hydroxyl-covered monoclinic HfO2(-111) with OH densities of 2.3 nm⁻² (terminal) and 2.3 nm⁻² (bridging), surface Hf atom (bonded to 6 O, and to N of the adsorbate; 1.8 Å below the adsorbate-free surface's top heavy atom) beside intact adsorbed SiH3(NEt2), at a coverage of 0.76/nm² by r2SCAN on r2SCAN+rVV10 geometries → net Bader charge of the hafnium atom in the ground state 2.64 e, Bader charge of Hf with the core hole (hole charge included) 2.77 e
m-ZrO2, complex of a Ge substitutional on Zr and an Y substitutional on Zr, charge 0, spin 1/2, about C1 symmetry, nucleus: Zr with 7 O at 2.02 to 2.36 Å, 2.12 Å from the atom with the most spin by r2SCAN on HSE06 geometries (remark: a lower, rearranged state exists; the isotropic part lacks core polarization; in a test radical the isotropic part was over 25% off the all-electron value) → axial hyperfine parameter b of ⁹¹Zr (defined by A∥ = a + 2b) -0.90 MHz
amorphous oxide of In and Ga in the atomic ratio 1:1, O atom (neighbours Ga at 1.97 Å (which has 5 O), In at 2.08 Å (5 O), In at 2.14 Å (5 O), In at 2.33 Å (7 O); 3.69 Å from the defect) at interstitial H (charge -1; as H on metal; nearest metals Ga at 1.8 Å, In at 1.9 Å, In at 3.0 Å, In at 3.6 Å and In at 3.7 Å) by LAK ΔSCF on r2SCAN geometries (remark: not checked against measurements; a learned potential made the glass; usually not the lowest form at this charge; includes a lasting rearrangement of the glass; without the cell's charged background, about 0.2 eV higher per unit of positive charge) → O 1s core-level shift (CLS) from the mean O binding energy in the pristine film -0.71 eV
ordered Hf0.5Zr0.5O2 (Pc), complex of a Ga substitutional on Hf and a La substitutional on Hf, polar orthorhombic phase, Hf and Zr in alternate (001) planes, charge -1, spin 1/2, about C1 symmetry, nucleus: La with 8 O at 2.31 to 2.93 Å, part of the defect, 4.48 Å from the atom with the most spin by HSE06 (remark: this charge is never the stable one; the isotropic part lacks core polarization) → ¹³⁹La Fermi contact hyperfine coupling 81.5 MHz, anisotropic ¹³⁹La hyperfine coupling constant b (A∥ = a + 2b) 23.6 MHz
gaseous InBrI, name: bromoiodoindium by binary-encounter-Bethe (BEB) theory on G0W0 levels//ωB97X-D3(BJ) (remark: not checked against measurements) → electron kinetic energy at the ionisation cross-section peak (E_peak) 58 eV
elementary step RuF5(ads) + H(ads) → RuF4(ads) + HF(ads) on Al-terminated RuAl(100) at a precoverage of 14.9 H nm⁻², slab area 1.07 × 10⁻¹⁴ cm² per cell by harmonic transition-state theory on optB88-vdW//rev-vdW-DF2 (remark: the same calculation in rev-vdW-DF2 missed its lab check on clean surfaces' barriers; the layer rearranges into a higher form than its reference, and a lower one may exist; only an estimate, as no saddle converged; may be too fast, as any rise to the separated fragments isn't counted) → common logarithm of the rate constant of the forward reaction in s⁻¹ per site, at 200 °C and unit coverages -14.9, common logarithm of the rate constant of the forward reaction in s⁻¹ per site, at 300 °C and unit coverages -9.9, common logarithm of the rate constant of the forward reaction in s⁻¹ per site, at 400 °C and unit coverages -6.4
bare Ru(0001) surface, band of the antisymmetric W-F stretch of F bonded to Ru and W (the higher in wavenumber of 2 such; one mode per cell) at the reacting site after the step WF6 → WF5* + F*, computational cell 1.0 nm² in area by rev-vdW-DF2 (remark: not checked against measurements; the product may have lower forms) → infrared intensity I⊥ (per cell, field perpendicular to the surface plane) 0.0 km/mol
SiC (F-43m), shear plane (001), shear direction [100], remaining stresses zero by r2SCAN → bond distance r_Si–C (bond with the largest elongation, shear strain 35.9%) 2.088 angstrom
amorphous GeO2, reaction Ge-O + CH3OH → Ge-OCH3 + H-O of one molecule with one Ge-O bond, at one 1.76 Å bond picked as typical, with the attacked Ge bonded to 4 O, and the leaving O to 2 Ge at an angle of 126° to the bond, at the transition state by r2SCAN+rVV10 (remark: a learned potential made the glass; the attacked bond doesn't fully break) → net atomic charge on the attacked Ge (Bader) 2.50 e, partial charge (Bader) on the leaving O -1.24 e, Bader charge of the molecule-derived O -1.21 e, AIM charge on the hydrogen atom being transferred 0.64 e
amorphous HfF4, ligand transfer F* + SiCl2(CH3)2 → Cl* + SiFCl(CH3)2, which hands Cl to a top Hf atom (originally bonded to 6 F), 1.39 nm² cell by ωB97M-V//r2SCAN+rVV10 (remark: not checked against measurements; one site of one small amorphous model) → energy of the lowest-energy bound state located relative to the separated reactants -1.25 eV, reaction energy from the most strongly bound state found to the separated products 0.97 eV
BCl3 adsorbed on bare Re(0001), coverage 0.95 per nm², intact by r2SCAN+rVV10 (remark: at best metastable, as a reacted form is lower in r2SCAN+rVV10) → min. d(Cl–Re), adsorbate Cl to surface Re 2.54 angstrom, min. d(B–Re), adsorbate B to surface Re 2.47 angstrom, largest B-Cl bond length change upon adsorption 0.151 angstrom
amorphous oxide of Ga and Zn in the atomic ratio 5:1, O atom (bonded to 3 Ga; 2.65 Å from the defect) at an O vacancy with one H 2.9 Å away (charge -1; as H on metal; the missing O was bonded to 3 Ga; the metals nearest to the vacant site are Ga at 1.5 Å, Ga at 1.6 Å, Ga at 2.1 Å, Ga at 3.1 Å and Ga at 3.5 Å) by r2SCAN (remark: such values missed their lab check; a learned potential made the glass; metals trap two of the electrons) → oxygen-17 quadrupolar coupling C_Q 6.35 MHz, electric field gradient asymmetry parameter 0.30